Calculated properties

DFT (PBEsol) run on Ca3S2Se (#164) finished: electron effective mass m* = 0.39 m_0
DFT (PBEsol) run on LuInS2 (#194) finished: electron effective mass m* = 0.33 m_0
HSE06 hybrid DFT run on MgSnGe2O6 (R3) finished: electron effective mass m* = 0.34 m_0
r2SCAN meta-GGA run on Cs4SeS5 (#8) finished: electron effective mass m* = 0.66 m_0
DFT-LDA run on AlRhF6 (#148) finished: electron effective mass m* = 6.07 m_0
DFT (PBEsol) run on NaTlZnS2 (C2/m) finished: electron effective mass m* = 0.50 m_0
r2SCAN meta-GGA run on GaAl2BN4 (#82) finished: electron effective mass m* = 0.45 m_0
EV93 run on ZrSiC2 (P63mc) finished: electron effective mass m* = 0.25 m_0
r2SCAN+rVV10 run on CuAl3P2Se2 (#115) finished: electron effective mass m* = 0.41 m_0
HSE06 hybrid DFT run on AgHg2GaTe4 (#121) finished: electron effective mass m* = 0.04 m_0
vdW-DF-C09 run on SrKTlO2 (C2/m) finished: electron effective mass m* = 0.59 m_0
DFT (PBEsol) run on MgHgS2 (Pmc21) finished: electron effective mass m* = 0.16 m_0
TM run on Ba2La2O2Se3 (#12) finished: electron effective mass m* = 0.62 m_0
DFT (PBEsol) run on CsLiSeO4 (#216) finished: electron effective mass m* = 0.70 m_0
DFT (PBEsol) run on CsYSeTe (#160) finished: electron effective mass m* = 0.44 m_0
r2SCAN meta-GGA run on Cu2CdGeS2Te2 (#42) (remark: doubtful: the gap is so narrow that the bands may be inverted) finished: electron effective mass m* = 0.08 m_0